DFT results

| Compound | Space group | System | expt. | Method | Remark | Result |
|---|---|---|---|---|---|---|
| NpCo<sub>2</sub> | R-3m | - | - | r²SCAN | doubtful: the cells may be in different spin or electronic states, so their differences needn't come from the stated change | ΔH<sub>f</sub> -0.07 eV atom⁻¹ |
| Pb3O4 | P42/mbc | - | band gap 2.14 eV (red lead) | GGA-PBEsol | - | calculated band gap E<sub>g</sub> 1.15 eV |
| Na2TlAsO4 | I-42m | - | - | GGA-PBEsol | - | mean clamped-ion dielectric constant 3.714; directionally averaged long-wavelength refractive index 1.927; signed birefringence (n<sub>ε</sub> − n<sub>ω</sub>) 0.009 |
| Nb<sub>2</sub>Rh<sub>2</sub>In | I4/mmm | - | - | r²SCAN+D3(BJ)-ATM | - | calculated band gap E<sub>g</sub> 0.00 eV |
| InAl<sub>2</sub>NAs<sub>2</sub> | P3m1 | at the lattice parameters of InGa<sub>2</sub>NAs<sub>2</sub> | - | OFR2 | - | electronic density of states near the Fermi level (within about 0.4 eV) 0.104 states/eV per atom |
| Mo<sub>8</sub>Co | I4/mmm | - | - | PET-OMat-S (machine-learned potential) | - | second-order elastic constant C<sub>44</sub> 73.13 GPa; ν (Hill average) 0.344; aggregate compressional wave velocity V<sub>P</sub> 5.825 km s⁻¹; polycrystalline transverse sound velocity 2.839 km s⁻¹; Debye temperature Θ<sub>D</sub> from the average sound velocity 382.4 K |
| BaMnBi2O8 | C2/m | - | - | HSE | - | ρ 6.470 g/cc; mean distance to the closest neighbouring atom 1.975 angstrom; a 8.620 angstrom; b-axis lattice constant 5.610 angstrom; lattice parameter c 7.842 angstrom; conventional-cell β 92.38 ° |
| BaTiS<sub>3</sub> | P4mm | - | - | SOGGA | doubtful | Hill-averaged shear modulus G<sub>H</sub> 43.00 GPa; Young's modulus E in the Hill approximation 110.0 GPa; second-order elastic constant C<sub>11</sub> 147.7 GPa; second-order elastic constant C<sub>12</sub> 50.96 GPa; second-order elastic constant C<sub>13</sub> 50.96 GPa; second-order elastic constant C<sub>33</sub> 147.4 GPa |